| compound | system | functional | remark | result |
|---|---|---|---|---|
| non-crystalline Ga-Zn oxide of metal composition Ga:Zn = 5:1 | O atom (bonded to 3 Ga; 3.53 Å from the defect) at interstitial H (charge -1; as H on metal; nearest metals Zn at 1.7 Å, Ga at 1.7 Å, Ga at 2.6 Å, Ga at 2.6 Å and Ga at 3.3 Å) | r2SCAN | such values missed their lab check; a learned potential made the glass; usually not the lowest form at this charge | ¹⁷O quadrupole coupling constant (C_Q) 4.44 MHz; asymmetry parameter η of the electric field gradient tensor 0.60 |
| amorphous In-Zn oxide (In:Zn = 2:1) | O atom (bonded to 2 In and 1 Zn at 1.97 to 2.14 Å), defect-free, quenched sample 6 | r2SCAN | such values missed their lab check; a learned potential made the glass | ¹⁷O quadrupole coupling constant (C_Q) 2.89 MHz; asymmetry parameter η of the electric field gradient tensor 0.69 |
| amorphous In-Ga-Zn oxide (In:Ga:Zn = 1:2:1) | O atom (bonded to 2 In, 1 Ga and 1 Zn; 3.97 Å from the defect) at an O vacancy with one H 3.9 Å away (charge -1; as H on metal; the missing O was bonded to 1 In and 2 Ga; the metals nearest to the vacant site are In at 1.4 Å, Ga at 1.7 Å, Zn at 2.2 Å, Ga at 2.8 Å and Zn at 3.6 Å) | LAK on r²SCAN geometries | such values missed their lab check; a learned potential made the glass; metals trap two of the electrons, and in HSE06 such forms are almost never as stable as charge +1 | ¹⁷O quadrupole coupling constant (C_Q) -2.45 MHz |
| amorphous Ga-Zn oxide (Ga:Zn = 1:2) | O atom (bonded to 1 Ga and 3 Zn at 1.84 to 2.05 Å), defect-free, quenched sample 4 | r2SCAN | such values missed their lab check; a learned potential made the glass | ¹⁷O quadrupole coupling constant (C_Q) -2.11 MHz; asymmetry parameter η of the electric field gradient tensor 0.83 |
| amorphous mixed oxide of indium, gallium and zinc in the atomic proportions 2:3:1 | O atom (bonded to 2 In and 1 Ga at 1.84 to 2.10 Å), quenched structure 7, no defects | r2SCAN | such values missed their lab check; a learned potential made the glass | ¹⁷O quadrupole coupling constant (C_Q) 3.97 MHz; asymmetry parameter η of the electric field gradient tensor 0.37 |
| non-crystalline In-Ga oxide of metal composition In:Ga = 1:5 | O atom (bonded to 3 Ga; 3.23 Å from the defect) at interstitial H (charge -1; as a hydroxyl; nearest metals Ga at 2.6 Å, Ga at 2.6 Å, Ga at 2.7 Å, Ga at 2.8 Å and Ga at 3.0 Å) | r2SCAN | such values missed their lab check; a learned potential made the glass; metals trap two of the electrons, and in HSE06 such forms are almost never as stable as charge +1; includes a lasting rearrangement of the glass; the sign means little, as η is near 1 | ¹⁷O quadrupole coupling constant (C_Q) -3.86 MHz; asymmetry parameter η of the electric field gradient tensor 0.95 |
| non-crystalline In-Ga oxide of metal composition In:Ga = 1:1 | O atom (bonded to 2 In and 1 Ga; 2.67 Å from the defect) at interstitial H (charge -1; as H on metal; nearest metals In at 1.8 Å, In at 2.2 Å, In at 2.5 Å, Ga at 3.0 Å and Ga at 3.2 Å) | LAK on r²SCAN geometries | such values missed their lab check; a learned potential made the glass; usually not the lowest form at this charge | ¹⁷O quadrupole coupling constant (C_Q) 4.53 MHz |
| non-crystalline In-Ga oxide of metal composition In:Ga = 1:2 | O atom (bonded to 1 In and 3 Ga at 1.91 to 2.16 Å), quenched structure 5, no defects | r2SCAN | such values missed their lab check; a learned potential made the glass | ¹⁷O quadrupole coupling constant (C_Q) -1.84 MHz; asymmetry parameter η of the electric field gradient tensor 0.52 |
| a-In$_2$O$_3$ | O atom (bonded to 4 In; 3.49 Å from the defect) at interstitial H (charge -1; as H on metal; nearest metals In at 1.9 Å, In at 2.8 Å, In at 2.8 Å, In at 3.1 Å and In at 3.5 Å) | LAK on r²SCAN geometries | such values missed their lab check; a learned potential made the glass; usually not the lowest form at this charge | ¹⁷O quadrupole coupling constant (C_Q) 2.19 MHz |
| amorphous mixed oxide of indium, gallium and zinc in the atomic proportions 3:2:1 | O atom (bonded to 4 In; 3.20 Å from the defect) at an O vacancy (charge +2; the missing O was bonded to 4 In; nearest metals In at 2.3 Å, In at 2.5 Å, In at 2.6 Å, In at 2.9 Å and In at 3.2 Å) | HSE06 on r²SCAN geometries | such values missed their lab check; a learned potential made the glass | ¹⁷O quadrupole coupling constant (C_Q) -2.90 MHz |
| amorphous mixed oxide of indium, gallium and zinc in the atomic proportions 1:3:2 | O atom (bonded to 1 In and 2 Ga at 1.84 to 2.22 Å), quenched structure 8, no defects | HSE06 on r²SCAN geometries | such values missed their lab check; a learned potential made the glass | ¹⁷O quadrupole coupling constant (C_Q) 4.39 MHz |
| amorphous mixed oxide of indium, gallium and zinc in the atomic proportions 1:4:1 | O atom (bonded to 1 In, 1 Ga and 1 Zn; 3.72 Å from the defect) at an O vacancy holding one H (charge -1; as H on metal; the missing O was bonded to 2 Ga and 1 Zn; nearest metals Ga at 1.5 Å, Ga at 1.5 Å, Zn at 2.1 Å, Zn at 3.5 Å and Zn at 3.6 Å) | HSE06 on r²SCAN geometries | such values missed their lab check; a learned potential made the glass; metals trap two of the electrons, and in HSE06 such forms are almost never as stable as charge +1 | ¹⁷O quadrupole coupling constant (C_Q) 6.01 MHz |